formula & symmetry & system & functional & remark & result \\
\hline
Sb1 Zr2 & No. 139 & (100) surface, 6.1 Å film & PET-OMAD-S (machine-learned potential) & - & γ$_{surf}$ 1.57 J m-2 \\
Ga3 Pt1 Ru2 & - & (010) slab, about 13 Å thick ({110} on the underlying cubic axes), with Ir for the outermost Ru & hybrid DFT (HSE06) & doubtful & electron work function 4.95 eV \\
Cd4Se3Te & Amm2 & neutral Se vacancy (site 2 of 2), 32-atom cell, from the pure elements & r²SCAN+D4 & doubtful: it includes the strain energy of another functional's geometry & formation energy E$_{f}$ 3.01 eV \\
Cd2 Mg1 S6 Zn3 & No. 157 & (10-10) surface, 5.9 Å film & LAK & - & calculated smallest direct gap 3.087 eV \\
Ca2 Ga3 Mn1 Pt4 & No. 115 & neutral $\mathrm{Ca_{Pt}}$ center (site 2 of 3), 30-atom cell, from the pure elements & DFT (r2SCAN) & - & formation energy E$_{f}$ 2.24 eV \\
ordered Cd$_{0.75}$Hg$_{0.25}$Te & No. 156 & (11-20) surface, 11.5 Å film & TM & - & ionization energy 5.28 eV \\
Al4 N1 P3 & No. 160 & (11-20) surface, 7.4 Å film & HISS & - & electron affinity (EA) 3.81 eV \\
Ca1 Co1 Ru1 Si2 & No. 119 & (100) surface, 6.0 Å film & DFT (r2SCAN) & - & electron work function 4.24 eV \\
Ca1 Ga5 Pt1 & No. 123 & $\mathrm{Cd_{Ga}}$ center (12-fold site), 1 in 20 & DFT (r2SCAN) & - & mean density of states in a window of roughly ±0.4 eV centred on E$_{F}$ 0.286 states/eV per atom \\
Ge1 Ti2 & No. 139 & $\mathrm{Sn_{Ge}}$ center, 1 in 10 & DFT (r2SCAN) & - & substitutional energy 1.13 eV \\
Ir4 La1 Mo11 & No. 1 & far pair & r²SCAN+SOC & doubtful: it includes the strain energy of another functional's geometry & pair interaction energy (negative = attractive) -0.639 eV \\
La2 Sn5 & No. 10 & neutral $\mathrm{N_{i}}$ center, 28-atom cell, La-rich & DFT (r2SCAN) & - & formation energy E$_{f}$ -0.10 eV \\
Cr1 Rh2 & No. 194 & (10-10) surface, 6.9 Å film & DFT (PBEsol) & doubtful & magnetization M 0.18 μ_B/atom \\
Ga1 Mg6 Sn1 & No. 123 & neutral $\mathrm{Ga_{Mg}}$ center (next to 4 Ga and 8 Mg), 32-atom cell & SCAN+rVV10 & - & mean density of states in a window of roughly ±0.4 eV centred on E$_{F}$ 0.370 states/eV per atom \\
CoV & Pm-3m & - & hybrid DFT (HSE06) & - & mean density of states in a window of roughly ±0.2 eV centred on E$_{F}$ 0.245 states/eV per atom; degree of spin polarisation around E$_{F}$ 67.54 %; largest local magnetic moment (spin contribution) 1.833 μ_B \\
Cu3 Ta2 Ti2 & No. 156 & - & EAM (force field) & - & polycrystalline shear wave velocity 1.704 km/s; Debye temperature (elastic) 231.6 K \\
As7 Ga1 In7 Sb1 & No. 8 & $\mathrm{Cd_{In}}$ center (site 1 of 5), 1 in 14 & AM05 & - & calculated highest occupied to lowest unoccupied eigenvalue gap 0.000 eV \\
Na2AgAuPb2Se4 & P-1 & - & BEEF-vdW & - & formation energy -0.60 eV atom⁻¹ \\
Bi2 Se1 Te2 & No. 8 & - & r²SCAN+D3(BJ) & - & arithmetic mean of the Voigt and Reuss shear moduli 15.51 GPa; Young's modulus (Voigt–Reuss–Hill average) 39.33 GPa; ΔH$_{mix}$ relative to Bi$_{2}$Te$_{3}$ (R3m) and Bi$_{2}$Se$_{3}$ (R3m) 11.54 meV atom⁻¹; isotropic Poisson ratio (VRH) 0.268 \\
Ca1 Pb4 S5 & No. 71 & - & DFT (PBEsol) & - & bulk modulus K 60 GPa \\
Pt3 Y7 & No. 186 & neutral $\mathrm{Va_{Y}}$ center (site 3 of 3), 40-atom cell & DFT (r2SCAN) & - & maximum atomic displacement in the host lattice 0.441 angstrom \\
tetragonal BaO2 & I4/mmm & Gd substituting for Ba, 1 in 8 & DSH & doubtful & calculated largest gap near E$_{F}$ 5.085 eV \\
SrAg2InGa & Imm2 & neutral Ga interstitial, 25-atom cell & DFT (r2SCAN) & - & maximum atomic displacement in the host lattice 2.443 angstrom \\
Ga2Al3N5 & I4/mmm & (110) surface, 8.2 Å film & hybrid DFT (HSE06) & - & ionization energy 5.11 eV \\
hexagonal pentatitanium trisilicide & - & $\mathrm{Ru_{Si}}$ center, 1 in 12 & hybrid DFT (HSE06) & - & mean density of states in a window of roughly ±0.4 eV centred on E$_{F}$ 0.496 states/eV per atom \\
CuAgZnSnS4 & P21 & - & PET-OMat-S (machine-learned potential) & - & ΔH$_{mix}$ relative to Cu$_{2}$ZnSnS$_{4}$ (Pmc21) and Ag$_{2}$ZnSnS$_{4}$ (Pmc21) 2.175 meV atom⁻¹ \\
Cu5 Pd1 Y6 & No. 65 & (010) surface, 21.8 Å film & hybrid DFT (HSE06) & - & calculated energy band gap 0.00 eV \\
RuRhNi2 & I-4m2 & (100) surface, 3.6 Å film & DFT (r2SCAN) & - & average distance from each atom to its closest neighbor 2.427 angstrom; film thickness (nucleus to nucleus) 1.884 angstrom; shortest interatomic distance d$_{min}$ 2.390 angstrom \\
Co1 Rh1 Si2 Sr1 & No. 119 & (100) surface, 6.0 Å film & HISS & - & calculated energy band gap 0.00 eV \\
indium tantalate & No. 65 & - & HISS & - & calculated smallest direct gap 5.028 eV \\
Ag2Au6Al & Immm & - & PET-OMAD-S (machine-learned potential) & - & formation energy -0.13 eV atom⁻¹ \\
Ag2 Mg1 S4 Si1 & No. 42 & - & hybrid DFT (HSE06) & - & length of lattice vector c 11.64 angstrom; density 3.776 g cm⁻³; average distance from each atom to its closest neighbor 2.283 angstrom; Mg–neighbour distance averaged over the 4 closest atoms 2.481 angstrom \\